According to transition-state theory on rev-vdW-DF2//r²SCAN+rVV10 (no better than guessing on published processes), the initial uptake of tetrakis(tert-butoxo)hafnium after the inhibitor pyridine (100 Pa; a layer with a one-molecule gap in each cell wherever it stays) on bare Cu(111) versus amorphous HfO2 with 6.7 OH per nm² (precursor at 10 Pa) (remark: this method missed its lab check on sticking probabilities; first steps on ideal surfaces, not a film's selectivity; one patch of a glass that a learned potential made; this approach missed its lab check on selectivity; uptake on Cu(111) is rough) has a log10 uptake rate on Cu(111) minus log10 uptake rate on HfO2 at 150 °C of -5.1. According to transition-state theory on ωB97M-V//r²SCAN+rVV10, Si2H6 adsorbed on H-terminated Si(110) (one H per top-layer Si atom) (1.25 nm² supercell, gas pressure 10 Pa) (remark: not checked against measurements) has a log10 of the equilibrium site occupancy (fraction of sites) by the intact molecule at 250 °C, neglecting reactions of -8.5. At the HISS level, a vacancy on the B sublattice (VB) in cubic boron arsenide (spin magnetic moments of 3 and 2 μB in charge states 0 and -1, respectively) (remark: the spin is unsure; such values missed their lab check) shows a vertical emission energy for radiative capture of an electron by the defect in charge state 0 of 1.03 eV, an E_abs for electron photoemission to the conduction band from q = -1 (vertical) of 1.33 eV, a vertical PL energy, valence band hole captured by the defect at q = -1 of 0.82 eV and a vertical valence-band-to-defect transition energy, initial charge 0 of 1.12 eV. According to r²SCAN on r²SCAN+rVV10 geometries, an F atom (bonded to C; one of 6 alike) of intact adsorbed hexafluoroacetylacetone (enol) on Ru(0001), with a quarter layer of O in hcp hollows (2×2) (coverage 0.99 per nm²) has an initial-state Bader charge of F (no core hole) of -0.66 e, a final-state Bader charge of F, including the core-hole charge of 0.05 e, a screening electrons gained by the adsorbate with the core hole (Bader count, which overstates charge transfer) of 0.56 and a range (max − min) of F 1s shifts over like atoms in the initial-state approximation of 0.41 eV. At the r²SCAN+rVV10 level, the reaction [O]* + MoCl5 → Cl* + [O]MoCl4* at a full inhibitor layer of pivalic acid (bound by tBuCOOH → C5H9O* + O* + ½ H2; 2.6 per nm²) on bare Mo(110) (1.54 nm² cell) (remark: not checked against measurements; from a constrained structure, not a true saddle; the top may be a constrained point on the way into the layer) shows an energy of the transition state with respect to the separated reactants of -0.94 eV. At the LAK on r²SCAN geometries level, an O atom (neighbours Ga at 1.84 Å (which has 4 O), Zn at 1.87 Å (4 O), Zn at 1.94 Å (5 O); 2.57 Å from the defect) at interstitial H (charge 0; as H on metal; nearest metals Zn at 2.0 Å, Ga at 2.5 Å, Zn at 2.6 Å, Ga at 2.8 Å and Ga at 3.2 Å) in InGaZnO4 in the amorphous state (remark: a learned potential made the glass; the structure isn't a minimum in HSE06; this form is never the stable one in HSE06) shows a s-channel spin population in the atom's projector augmented-wave sphere of 0.002 electrons and a p-orbital spin population in the atom's PAW sphere of 0.051 electrons. According to optB88-vdW//rev-vdW-DF2, the reaction Rh(acac)(cod)* + O* → Rh(acac)* + cyclo[CH(O)CH2CH2CHCHCH2CH2CH]* on Rh(111) (acac: acetylacetonate, cod: 1,5-cyclooctadiene) (remark: the same calculation in rev-vdW-DF2 missed its lab check; the path may rise further; only an estimate, as no saddle converged) has a transition-state energy relative to the separately adsorbed reactants of 2.53 eV. According to LAK on r²SCAN geometries, an O atom (bonded to 1 In and 2 Ga; 2.56 Å from the defect) at an O vacancy holding one H (charge +1; as H on metal; the missing O was bonded to 1 In and 3 Ga; nearest metals Ga at 2.0 Å, In at 2.3 Å, Ga at 2.4 Å, Ga at 2.9 Å and In at 3.6 Å) in amorphous indium gallium oxide with an atomic In:Ga ratio of 1:5 (remark: such values missed their lab check; a learned potential made the glass) has a ¹⁷O quadrupolar coupling constant C_Q of 4.72 MHz. At the rev-vdW-DF2 level, the reaction cyclo[C(CH)CCHCHCH]* → cyclo[CCCHCHCH]* + CH* on Al/Sc-terminated Al3Sc(111) (remark: this method missed its lab check) shows an activation energy from the adsorbed reactant of 1.13 eV. According to r²SCAN on r²SCAN+rVV10 geometries, one N2 molecule in hydrogenated amorphous silicon nitride (a-SiN:H, 20 at.% H, Si44N62H26 supercell) (energetically preferred site in one glass model, centered 2.23 Å from the nearest atom of the unperturbed network, closest approach N–H at 2.23 Å) (remark: not checked against measurements; the glass is a bond-switching model; for the intact gas, which may also react with the glass) has an incorporation energy relative to the isolated gas species (negative if bound) of 0.40 eV. According to r²SCAN ΔSCF on r²SCAN+rVV10 geometries, a surface W atom (bonded to 10 W, and to C of the adsorbate; 0.1 Å above the adsorbate-free surface's top heavy atom; one of 2 alike) beside intact adsorbed 3-hexyne on bare W(110) (coverage 0.88 per nm²) (remark: its lab check passed, but had no case like this) has a W 4f7/2 BE (vs. E_F, one-point calibration to experiment) of 31.35 eV, a W 4f7/2 BE shift from the substrate signal of -0.04 eV, a W 4f7/2 XPS shift due to initial-state effects, measured from the substrate's own peak of 0.07 eV and a final-state (screening) contribution to the W 4f7/2 binding energy shift from the substrate line of -0.11 eV. At the r²SCAN+rVV10 level, a Si atom (bonded to 3 H and Si) of intact adsorbed Si2H6 on hydroxylated monoclinic HfO2(-111) surface (2.3 terminal OH/nm², 2.3 bridging OH/nm²) (adsorption density 0.76 nm⁻²) shows a d_Si-H of 1.49 Å, a silicon–silicon bond length of 2.34 Å and a vertical offset Δz from the highest non-H atom of the pre-adsorption surface of 1.7 Å. According to LDA on r²SCAN+rVV10 geometries, an unsupported (111) nanosheet comprising 5 cationic layers of orthorhombic Pca21-Hf0.5Zr0.5O2 (c as the polar axis, Hf and Zr alternating plane by plane, each face of the 45 Å² slab cell carrying 2 × (NH instead of O)) (remark: not checked against measurements) has an E_rel of the parent crystal (reference: bulk monoclinic P21/c) of 43.3 meV per cation. At the r²SCAN on r²SCAN+rVV10 geometries level, the reaction Si-N + H2O → Si-OH + H-N of one molecule with one Si-N bond in amorphous SiOCN containing 11 atomic percent hydrogen (modeled as Si40O40N18C10H14) (one representative 1.72 Å bond, attacked Si coordinated by 2 O and 2 N, leaving N by 3 Si at 122° and 127° to that bond) (remark: the same calculation in r2SCAN+rVV10 missed its lab check on reaction energies; the glass is a bond-switching model; the attacked bond doesn't fully break) shows an overall reaction energy from the free gas molecule and guest-free glass to the product (negative if downhill) of 1.24 eV. According to r²SCAN + a Boltzmann size-effect model, CuNiSb2 (space group P-3m1, trigonal) ((0001) single crystal, transport along [11-20], fully diffuse surface scattering (p = 0)) (remark: not checked against measurements; its bulk resistivity comes from a calculation that missed its lab check) has a thin-film resistivity at 295 K and 5 nm thickness of 18.3 μΩ·cm, a thin-film resistivity at 295 K and 10 nm thickness of 13.2 μΩ·cm and a thin-film resistivity at 295 K and 20 nm thickness of 10.5 μΩ·cm. At the GGA-PBEsol level, randomly placed interstitial O atoms in IrAl (space group Pm-3m) (6.1 per 100 lattice sites) (remark: a cell changed shape, which a film might not allow; not fully relaxed) shows a minimum O–O nearest-neighbor distance of 2.39 Å, a smallest separation between any oxygen atom and its nearest aluminum neighbour of 1.76 Å, a smallest separation between any oxygen atom and its nearest iridium neighbour of 2.01 Å, a minimum Al–Al nearest-neighbor distance of 2.71 Å, a smallest separation between any aluminum atom and its nearest iridium neighbour of 2.37 Å and a minimum Ir–Ir nearest-neighbor distance of 2.70 Å. At the r²SCAN ΔSCF on r²SCAN+rVV10 geometries level, an O atom (in CH3O3S; bonded to S, and to Si of the surface) of the adsorbed product of the step OH* + MeSO3H → O3SMe* + H2O on α-cristobalite SiO2(101) with 4.9 single silanols per nm² (coverage 0.61 per nm²) (remark: its lab check passed, but had no case like this; the product may have lower forms) shows a binding energy E_b of the oxygen 1s level with respect to the vacuum level of the surface without adsorbates (calibrated to one measured line) of 539.29 eV, an O 1s BE shift from the substrate signal of 1.32 eV, an O 1s XPS shift due to initial-state effects, measured from the substrate's own peak of 1.39 eV and a final-state (screening) contribution to the O 1s binding energy shift from the substrate line of -0.07 eV. According to rev-vdW-DF2, CH3CH(CH3)NC(CH3)NC(CH3)2O* → CH3CH(CH3)NC(CH3)N* + CH3C(CH3)O* on Cu(111) (remark: this method missed its lab check) has an activation energy from the adsorbed reactant of 0.79 eV. According to CCSD(T)//PBE0-D3(BJ), the gas-phase reaction B(OEt)3 + H2O → B(OH)(OEt)2 + EtOH (remark: not checked against measurements) has an enthalpy change of the reaction at 298 K of 8.7 kJ mol⁻¹. According to r²SCAN, an O atom (bonded to 2 In and 2 Zn; 3.82 Å from the defect) at interstitial H (charge -1; as a hydroxyl; nearest metals Zn at 2.5 Å, Zn at 2.5 Å, Zn at 2.6 Å, Ga at 2.7 Å and In at 2.8 Å) in amorphous In-Ga-Zn-O (In:Ga:Zn = 1:1:2) (remark: such values missed their lab check; a learned potential made the glass; metals trap two of the electrons, and in HSE06 such forms are almost never as stable as charge +1; includes a lasting rearrangement of the glass) has a ¹⁷O quadrupolar coupling constant C_Q of -2.24 MHz and an asymmetry η_Q of the quadrupole coupling tensor of 0.71. At the B3LYP-D4/C-PCM with no outer waters level, aqueous [SiF4(OH)]⁻ (trigonal bipyramidal, singlet) shows a harmonic wavenumber of the highest-frequency mode of 3814 cm⁻¹. At the RPBE//rev-vdW-DF2 level, CH3CHCH2 adsorbed on Mo/Si-terminated tetragonal MoSi2(110) (remark: the same calculation in rev-vdW-DF2 missed its lab check) shows an E_ads (negative if bound) of -0.16 eV and a formation energy referenced to gas-phase CH4 and H2 of 2.88 eV. According to r²SCAN+rVV10, Al in place of Hf paired with a vacancy of O at the 180° domain wall on (010) in polar orthorhombic (Pca21) HfO2 (with the tetragonal pattern kept and the polar layers in register, charge +1, defect at (0, 0, 0) and (-0.25, -0.25, 0.25) of the non-polar parent's cell, 3-fold O site, one defect per 53 Å² of wall) (remark: not checked against measurements; uncorrected for its images' field, which can attract the wall) has an abs(ΔE) between the two domains of 0.056 eV. At the a collision-limit estimate on ωB97M-V//PBE0-D3(BJ) level, the gas-phase reaction SiH(NMe2)3 → SiH(NMe2)2 + NMe2 (remark: not checked against measurements) shows an upper bound on log10(k∞/s⁻¹) at 200 °C of -24.6, an upper bound on log10(k∞/s⁻¹) at 300 °C of -16.7 and an upper bound on log10(k∞/s⁻¹) at 400 °C of -11.1. According to r²SCAN+rVV10, tricarbonyl(2,3-dimethylbutadiene)ruthenium adsorbed on β-Si3N4(0001) with 6.0 F and 6.0 NH per nm² (intact molecule, surface coverage 0.67 nm^-2) has a total Bader charge summed over the adsorbate atoms, net of nuclear charge of 0.02 e and a change in vacuum level on adsorption of -0.21 eV. According to ωB97X-D3(BJ), the prereaction complex for the ligand exchange MoO2F2(g) + AlI3(g) → MoO2FI(g) + AlFI2(g) (S = 0) has a Mo-F bond length (bond that breaks during the reaction) of 1.85 Å, a Mayer bond order of the Mo–F bond broken in the reaction of 0.86, an Al-I bond length (bond that breaks during the reaction) of 2.61 Å, a Mayer bond order of the Al–I bond broken in the reaction of 0.60, a separation of the molybdenum and iodine atoms between which the reaction forms a bond of 2.83 Å and a bond order (Mayer) of the Mo–I bond formed on going from reactants to products of 0.82. At the LAK ΔSCF on r²SCAN geometries level, a metal with a share of the trapped electrons at an O vacancy (charge 0) in amorphous In-Ga-Zn-O (In:Ga:Zn = 1:3:6) (remark: not checked against measurements; a learned potential made the glass; some sites may ionize in a larger cell; some sites include a lasting rearrangement of the glass) shows an average Ga 2p chemical shift at 19 gallium sites from the mean gallium binding energy in the defect-free film of -0.28 eV, a Ga 2p XPS binding-energy shift from the element's average in the defect-free film (lowest of 19 sites occupied by Ga) of -0.97 eV, a Ga 2p binding energy minus its mean over Ga atoms in the defect-free film, highest of 19 sites where the atom in question is Ga of 0.71 eV and a 1σ width of the Ga 2p core-level shift (CLS) distribution for the 19 sites where that species is Ga of 0.36 eV. At the B2GP-PLYP-D3(BJ)//ωB97X-D3(BJ) level, the gas-phase dissociative ionization e⁻ + Si(O)HMe → SiHMe⁺ + O + 2 e⁻ (remark: not checked against measurements) shows a minimum energy thermochemically required for the reaction at 0 K of 14.68 eV. At the r²SCAN+rVV10 level, the 180° domain wall on (21-30) in wurtzite SiC (an IDB* with a kink every 2½ cells, whose step moves those kinks, at -4% biaxial strain across the polar axis) (remark: this method missed its lab check) shows an expansion across the domain wall of 2 pm. At the r²SCAN + T-matrix and Boltzmann transport level, a vacant O lattice site in α-aluminium oxide (neutral defects, 1 × 10²⁰ cm⁻³, 300 K, RTA) (remark: this method missed its lab check; a lower structure may have been missed; this charge state may not be the stable one) shows a phonon frequency at 50% cumulative lattice thermal conductivity of 4.6 THz and a MFP below which phonons contribute 50% of the lattice thermal conductivity of 55 nm. According to r²SCAN on HSE06 geometries, C on O's site in MgO (space group Fm-3m) (charge -1, spin 1/2, about D3d symmetry, nucleus: O with 6 Mg at 2.07 to 2.17 Å, 3.02 Å from the atom with the most spin, mean of 6 alike) has a ¹⁷O quadrupolar coupling constant C_Q of 0.27 MHz and an integrated spin magnetization in the atom's Voronoi volume of 0.024 electrons. According to ωB97M-V//ωB97X-D3(BJ), the gas-phase dissociation CrO2(OH) → CrO2 + OH (remark: not checked against measurements; unsure, as CCSD(T) disagrees; the double hybrid and the other functionals disagree) has a 0 K bond dissociation energy of 3.85 eV.